Compound & Symmetry & Functional & ΔE$_{mix}$ vs. Pmmn Cu$_{2}$ZnAl$_{2}$ and Pmmn Cu$_{2}$ZnGa$_{2}$ [meV atom⁻¹] \\
\hline
orthorhombic Ga$_{3}$AlZn$_{2}$Cu$_{4}$ & Pmm2 & SevenNet-l3i5 (machine-learned potential) & -1.474 \\